DFT results

We ran DFT (r2SCAN) on Ir on Bi's site in Aurivillius-phase SrBi2Ta2O9 (Cmc21) (remark: the spin is unsure) and found that its local moment on the Ir atom (charge +2, in its PAW sphere) is 1.05 μB, its local moment on the Ir atom (charge +1, in its PAW sphere) is 0.64 μB and its local moment on the Ir atom (charge -1, in its PAW sphere) is 0.81 μB.